Computed values

With r2SCAN ΔSCF on r2SCAN+rVV10 geometries, we obtain for a surface Hf atom (bonded to 7 O, and to F of the adsorbate; 3.8 Å below the adsorbate-free surface's top heavy atom) beside intact adsorbed F2 on amorphous HfO2 with 6.7 F atoms/nm² (surface coverage 0.84 nm⁻²) (remark: its lab check passed, but had no case like this; one small patch, and a learned potential made the glass; the surface is metastable, as it has a lower form; partly dissociated, with a bond stretched by over 18%; at best metastable, as a reacted form is lower; less sure for a transition metal in a compound) a ΔBE(Hf 4f7/2) vs. the substrate peak of 0.59 eV, a Hf 4f7/2 CLS in the initial-state approximation, relative to the substrate peak of 0.58 eV and a relaxation contribution to the Hf 4f7/2 chemical shift with respect to the substrate peak of 0.01 eV.